Calculated properties

compound & system & theory & remark & result \\
\hline
ScSi/AlAs(001) interface & - & r²SCAN with HSE06 band edges & this method failed a lab check: a barrier's change between two contacts on one III–V crystal; this method failed a lab check: a barrier's change between two nitrides or other such compounds on Si or Ge & Schottky barrier Φn 0.68 eV; Schottky barrier Φp 1.31 eV \\
tetragonal CdAs2(110) with an oP10-CrB4(001) overlayer & - & r²SCAN+rVV10 with HSE06 band edges & this method failed a lab check: a barrier's change between two metals on one substrate & Schottky barrier Φn 0.30 eV; Schottky barrier Φp 0.61 eV \\
(212)-oriented NiSi contact on (001)-oriented silicon, with aluminum substituted for silicon at the interface & impurity sheet density 1.69×10¹⁴ cm⁻² & HSE06 & a nearly equal site gives another shift; an idealized interface; the same calculation in r2SCAN failed its lab check & n-type Schottky barrier ΦBn 0.81 eV; p-type Schottky barrier height 0.34 eV \\
hexagonal BN(0001) with a cubic YPd3(111) overlayer & - & r²SCAN+rVV10 with HSE06 band edges & this method failed a lab check: a barrier's change between two metals on one substrate & Schottky barrier Φn 1.89 eV; Schottky barrier Φp 3.63 eV \\
Ti2Pd3 on 6H-SiC(000-1) & - & r²SCAN with HSE06 band edges & this method failed its lab check & Schottky barrier Φn 1.25 eV; Schottky barrier Φp 1.66 eV \\
tetragonal AgGaSe2(103) with a fcc Au(111) overlayer & - & r²SCAN+rVV10 with HSE06 band edges & this method failed a lab check: a barrier's change between two metals on one substrate & Schottky barrier Φn 0.52 eV; Schottky barrier Φp 0.86 eV \\
tetragonal HfO2(100) with a tetragonal V3B2(110) overlayer & - & r²SCAN+rVV10 with HSE06 band edges & this method failed a lab check: a barrier's change between two metals on one substrate & Schottky barrier Φn 1.55 eV; Schottky barrier Φp 4.76 eV \\
VNi2/Ge(100) interface & - & r²SCAN with HSE06 band edges & this method failed its lab check & Schottky barrier Φn 0.56 eV; Schottky barrier Φp 0.09 eV \\
PdH/Si(111) interface & - & r²SCAN with HSE06 band edges & this method failed its lab check & Schottky barrier Φn 0.61 eV; Schottky barrier Φp 0.51 eV \\
V3Rh/AlGaN2(0001) interface & - & r²SCAN with HSE06 band edges & this method failed its lab check & Schottky barrier Φn 0.79 eV; Schottky barrier Φp 3.39 eV \\
HfOs/4H-SiC(0001) interface & - & r²SCAN with HSE06 band edges & this method failed its lab check & Schottky barrier Φn 1.88 eV; Schottky barrier Φp 1.26 eV \\
trigonal Si3N4(10-10) with a tetragonal Mn3Ga(001) overlayer & - & r²SCAN+rVV10 with HSE06 band edges & this method failed a lab check: a barrier's change between two metals on one substrate & Schottky barrier Φn 3.69 eV; Schottky barrier Φp 2.46 eV \\
monolayer WSSe (S side down) on Au(100) & - & r²SCAN+rVV10 with HSE06 band edges & this method failed a lab check: a barrier's change between two contacts, against spectra & Schottky barrier Φn 0.678 eV; Schottky barrier Φp 1.252 eV \\
ScAg/InAs(110) interface & - & r²SCAN with HSE06 band edges & this method failed its lab check & Schottky barrier Φn -0.51 eV; Schottky barrier Φp 0.76 eV \\
MgIr2 on ZnO(000-1) & - & r²SCAN with HSE06 band edges & this method failed its lab check & Schottky barrier Φn -0.14 eV; Schottky barrier Φp 2.64 eV \\
hexagonal InN(11-20) with a tetragonal TiAlN2(001) [rock salt (100)] overlayer & - & r²SCAN+rVV10 with HSE06 band edges & this method failed a lab check: a barrier's change between two metals on one substrate & Schottky barrier Φn -0.87 eV; Schottky barrier Φp 1.56 eV \\
ScSn2 on β-Ga2O3(100) & - & r²SCAN with HSE06 band edges & this method failed its lab check & Schottky barrier Φn -0.01 eV; Schottky barrier Φp 4.19 eV \\
Ru2P on InP(001) & - & r²SCAN with HSE06 band edges & this method failed its lab check & Schottky barrier Φn 0.45 eV; Schottky barrier Φp 0.89 eV \\
Pd(001)/fluorite-type SrF2(110) & - & r²SCAN+rVV10 with HSE06 band edges & - & Schottky barrier Φn 4.46 eV \\
Mg_Ga substitutional defect at the interface between Pd(001) and GaN(0001) & impurity sheet density 1.42×10¹⁴ cm⁻² & HSE06 & the cell has a built-in field; a lone dopant may differ; an idealized interface; the same calculation in r2SCAN failed its lab check on Si and Ge & n-type Schottky barrier ΦBn 1.98 eV; p-type Schottky barrier height 1.21 eV \\
trigonal SrMg2N2(10-11) with a perovskite Ti3AlC(110) overlayer & - & r²SCAN+rVV10 with HSE06 band edges & this method failed a lab check: a barrier's change between two metals on one substrate & Schottky barrier Φn 0.88 eV; Schottky barrier Φp 2.07 eV \\
ReB2/GaN(000-1) interface & - & r²SCAN with HSE06 band edges & this method failed its lab check & Schottky barrier Φn 1.12 eV; Schottky barrier Φp 2.03 eV \\
P-3m1 Co2AlSi2(11-20) on P63/mmc MoS2(0001) & - & r²SCAN+rVV10 with HSE06 band edges & this method failed a lab check: a barrier's change between two metals on one substrate & Schottky barrier Φn 0.51 eV; Schottky barrier Φp 0.93 eV \\
chalcopyrite CuBS2(101) with a B2 VTc(110) overlayer & - & r²SCAN+rVV10 with HSE06 band edges & this method failed a lab check: a barrier's change between two metals on one substrate & Schottky barrier Φn 1.29 eV; Schottky barrier Φp 1.45 eV \\
cubic Rb2Te(111) with an α-Pa(101) overlayer & - & r²SCAN+rVV10 with HSE06 band edges & this method failed a lab check: a barrier's change between two metals on one substrate & Schottky barrier Φn -0.05 eV; Schottky barrier Φp 2.57 eV \\
rhombohedral BaGeF6(11-20) with a tetragonal CuAl2(110) overlayer & - & r²SCAN+rVV10 with HSE06 band edges & this method failed a lab check: a barrier's change between two metals on one substrate & Schottky barrier Φn 1.26 eV; Schottky barrier Φp 7.30 eV \\
Pt7Cu/Si(110) interface & - & r²SCAN with HSE06 band edges & this method failed its lab check & Schottky barrier Φn 0.63 eV; Schottky barrier Φp 0.49 eV \\
Cr3Si/Si(100) interface, with P segregation & - & r²SCAN with HSE06 band edges & this method failed its lab check & Schottky barrier Φn 0.51 eV; Schottky barrier Φp 0.61 eV \\
rhombohedral FeBO3(0001) with a cubic HfRu(111) overlayer & - & r²SCAN+rVV10 with HSE06 band edges & this method failed a lab check: a barrier's change between two metals on one substrate & Schottky barrier Φn 1.00 eV; Schottky barrier Φp 2.73 eV \\
zircon-type TbAsO4(100) with a hexagonal AuSn(10-11) overlayer & - & r²SCAN+rVV10 with HSE06 band edges & this method failed a lab check: a barrier's change between two metals on one substrate; 4f levels left out & Schottky barrier Φn 1.42 eV; Schottky barrier Φp 4.58 eV \\
WP2/AlN(10-10) interface & - & r²SCAN with HSE06 band edges & this method failed its lab check & Schottky barrier Φn 2.03 eV; Schottky barrier Φp 3.58 eV \\
cubic CsH(100) with a fcc Ni(100) overlayer & - & r²SCAN+rVV10 with HSE06 band edges & this method failed a lab check: a barrier's change between two metals on one substrate & Schottky barrier Φn 0.11 eV; Schottky barrier Φp 3.11 eV \\